First-principles data

With PBEsol, we obtain for Pb₂SSe (P4/nmm, #129) a lattice constant a of 4.245 Å, a lattice constant c of 12.03 Å, a density of 8.047 g/cm³, a mean distance to the nearest neighbour of 2.956 Å and a shortest distance between two atoms of 2.923 Å. In the lab, GaN (F-43m) shows a = 4.52 Å (3C, 298 K). With PBE, we obtain for zinc-blende GaN (F4̄3m, #216) a lattice constant a of 4.549 Å. With r²SCAN, we obtain for the Pb(Sc) defect in ScIn₃N₄ (Pm, #6) (1 of 4 replaced) a lattice constant a of 5.709 Å, a lattice constant b of 3.561 Å, a lattice constant c of 6.154 Å, a mean distance from the doped site to its 4 nearest neighbours of 2.250 Å and a change in volume per atom of 1.909 %. With rev-vdW-DF2, we obtain for Cr substituting for Ni in H2NiO2 (P-3m1) (1 in 9) a lattice constant a of 3.155 Å, a lattice constant c of 4.458 Å, a mean distance from the doped site to its 6 nearest neighbours of 2.006 Å and a change in volume per atom of 1.060 %. Calculations on the N(O) defect (next to 1 Cd, 3 Mg and 2 Zn) in Mg₂CdZnO₄ (C2/m, #12) (6.25% N doping) with PBEsol yield a lattice constant a of 10.28 Å, a lattice constant b of 3.080 Å, a lattice constant c of 5.357 Å, a mean distance from the doped site to its 6 nearest neighbours of 2.179 Å and a change in volume per atom of 0.417 %. Calculations on the Hf(Nb) defect in TaNbC₂ (P4/mmm, #123) (1 of 8 replaced) with r²SCAN yield a lattice constant a of 3.170 Å, a lattice constant c of 4.482 Å, a mean distance from the doped site to its 6 nearest neighbours of 2.252 Å and a change in volume per atom of 0.582 %. With PBEsol, we obtain for Mo substituting for W in W (Im-3m) (1 in 32) a lattice constant a of 3.152 Å, a mean distance from the doped site to its 8 nearest neighbours of 2.727 Å and a change in volume per atom of -0.058 %. Calculations on In substituting for Sn (site 2 of 2) in SnSiO4 (P2) (1 in 6) with PBE yield a lattice constant a of 5.213 Å, a lattice constant b of 5.821 Å, a lattice constant c of 9.887 Å, a mean distance from the doped site to its 4 nearest neighbours of 2.038 Å and a change in volume per atom of 0.867 %. With PBEsol, we obtain for Pd₃PtTe₄ (P3̄m1, #164) a lattice constant a of 4.168 Å, a lattice constant c of 11.22 Å, a density of 10.07 g/cm³, a mean distance to the nearest neighbour of 2.779 Å and a shortest distance between two atoms of 2.773 Å. With PBEsol, we obtain for the O(N) defect (site 3 of 4) in ZrHf₂N₄ (R3m, #160) (12.5% O doping) a lattice constant a of 6.363 Å, a lattice constant c of 15.69 Å, a mean distance from the doped site to its 4 nearest neighbours of 2.211 Å and a change in volume per atom of -0.365 %. Experimentally, SnGeSb2Te5 (trigonal, P-3m1) has a density of 6.46 g/cm³ (X-ray density). With PBEsol, we obtain for SnGeSb₂Te₅ (Cm, #8) a lattice constant a of 13.48 Å, a lattice constant b of 6.101 Å, a lattice constant c of 9.490 Å, a density of 6.372 g/cm³, a mean distance to the nearest neighbour of 2.904 Å and a β of the conventional cell of 134.2 °. In experiments on Fe (Fm-3m), a = 3.591 Å (γ, fcc, 295 K). Calculations on Fe (Fm3̄m, #225) with PBEsol (remark: doubtful) yield a lattice constant a of 3.403 Å.